Simulation summary

PbGeTeSe (R3m, No. 160)
functional: r²SCAN+rVV10
crystallographic density D<sub>x</sub>: 7.10 g/cm³
energy relative to the most stable decomposition products: 55 meV per atom
cohesion energy: 3.39 eV atom⁻¹

Mg<sub>2</sub>Ti<sub>2</sub>XeF<sub>14</sub> (P-1, No. 2)
functional: HSE06
remark: relaxed again into space group C2/m, with a volume 9% larger than its try's
HSE06 Raman shift of the most intense line: 528 cm-1
Raman scattering efficiency of the strongest peak above 50 cm⁻¹ (HSE06): 44.0 10⁻⁹ per cm and steradian
total Raman dS/dΩ (HSE06, non-LO modes with ω > 50 cm⁻¹): 133.2 10⁻⁹ per cm and steradian
strongest-peak-to-total Raman area ratio A<sub>peak</sub>/A<sub>total</sub> (HSE06): 33 %
highest Γ-point phonon frequency without LO–TO splitting (HSE06): 721 cm-1

yttrium scandium nitride (Y<sub>5</sub>ScN<sub>6</sub>) (C2/m, No. 12)
functional: phonons at Γ and the response to a field (r²SCAN)
static permittivity entered in the AMSET transport calculation: 110.9
effective POP energy: 66 meV

rubidium iron fluoride (RbFeF<sub>6</sub>) (R-3, No. 148)
functional: r²SCAN+U
E<sub>form</sub>: -2.3 eV atom⁻¹

Ba4PdAs2 (I-42d)
functional: r²SCAN+rVV10
bulk modulus: 32 GPa

alpha-KrF2 (I4/mmm), (110) surface
functional: r²SCAN+rVV10
E<sub>vac</sub> − E<sub>VBM</sub>: 8.5 eV

Na-Pt-Be compound NaPt<sub>2</sub>Be<sub>2</sub> (I4/mmm, No. 139)
functional: LDA
volume: 15 Å3/atom

lithium copper oxide (LiCuO<sub>2</sub>) (C2/m, No. 12)
functional: r²SCAN+U
Raman shift of the strongest line above 50 cm⁻¹: 620 cm-1
scattering efficiency S of the strongest band at Raman shifts above 50 cm⁻¹: 11534.9 10⁻⁹ per cm and steradian
differential Raman cross-section per unit volume summed over all non-LO lines above 50 cm⁻¹: 14056.7 10⁻⁹ per cm and steradian
area of the dominant Raman line normalised to that of the whole spectrum: 82 %
highest Γ-point phonon frequency without LO–TO splitting: 668 cm-1

Na<sub>6</sub>Cu<sub>3</sub>ZrTi<sub>2</sub>O<sub>12</sub> (C2/m, No. 12)
functional: r²SCAN
modulus of rigidity (G): 64 GPa
modulus of elasticity in tension: 160 GPa

Ba4Al6WO16 (I-4m2), temperature: 300
functional: Boltzmann equation in PET-MAD, on a structure that the potential relaxed and DFT didn't
average κ<sub>L</sub> at 300 K (MLIP, BTE): 1.95 W/mK
BTE-calculated κ<sub>latt</sub> in the direction of easiest heat flow at 300 K (ML interatomic potential): 1.98 W/mK
phonon thermal conductivity κ<sub>ph</sub> in the direction where it is lowest, from the Boltzmann equation with an ML potential at 300 K: 1.90 W/mK
κ<sub>ph</sub> anisotropy ratio (max/min, 300 K, MLFF + BTE): 1.04
mean phonon thermal conductivity κ<sub>ph</sub> at 300 K for isotopically pure material (Boltzmann transport, machine-learned force field): 1.96 W/mK
mean frequency-normalised phonon linewidth at 300 K from MLIP-based Boltzmann transport: 7.71 %

Nb-Mo compound Nb<sub>2</sub>Mo (I4/mmm, No. 139)
functional: r²SCAN
crystallographic density D<sub>x</sub>: 9.10 g/cm³
energy relative to the most stable decomposition products: -2 meV per atom
cohesion energy: 6.24 eV atom⁻¹
DOS at the Fermi level: 0.85 per eV per atom

Mg<sub>6</sub>ZnBe<sub>5</sub>Si<sub>6</sub>O<sub>24</sub> (P1, No. 1)
functional: r²SCAN
absolute ratio of negative- to positive-Grüneisen mode contributions to thermal expansion at 300 K, calculated with r²SCAN: 35 %
r2SCAN thermoelastic relaxation strength Δ at 300 K: 0.75 parts per thousand